Computed values

Within HSE06 hybrid DFT, W substituting for Hf (WHf) in HZO in Pc, no. 7 (polar orthorhombic phase, Hf and Zr in alternate (001) planes, charge -1, spin 3/2, about C1 symmetry, nucleus: Zr with 7 O at 2.05 to 2.29 Å, 3.42 Å from the atom with the most spin) (remark: not checked against measurements) is found to have a C_Q(⁹¹Zr) of 17.7 MHz and an electric field gradient asymmetry parameter of 0.77.

Within r2SCAN on HSE06 geometries, the La–vacancy complex (LaZr–VO) in monoclinic zirconium dioxide (charge +2, spin 1/2, on the O site with 3 Zr at a mean 2.09 Å, about C1 symmetry, nucleus: Zr with 7 O at 2.04 to 2.62 Å, 2.62 Å from the atom with the most spin) is found to have a C_Q(⁹¹Zr) of -52.7 MHz and an integrated spin magnetization in the atom's Voronoi volume of -0.004 electrons.

Lu on Hf's site next to Zr on Hf's site in monoclinic HfO2 in P21/c (charge +1, spin 1, about C1 symmetry, nucleus: Zr with 7 O at 2.07 to 2.18 Å, part of the defect, 3.69 Å from the atom with the most spin) was studied in PBEsol on HSE06 geometries, where its C_Q(⁹¹Zr) equals -35.6 MHz and its integrated spin magnetization in the atom's Voronoi volume equals -0.014 electrons.

Within HSE06 hybrid DFT, Hf on Al's site next to Zr on Al's site in wurtzite AlN in P63mc (charge -1, spin 1/2, about Cs symmetry, nucleus: Zr with 5 N at 2.11 to 2.67 Å, part of the defect and with the most spin) (remark: not checked against measurements; the sign means little, as η is near 1) is found to have a C_Q(⁹¹Zr) of 26.9 MHz and an electric field gradient asymmetry parameter of 0.95.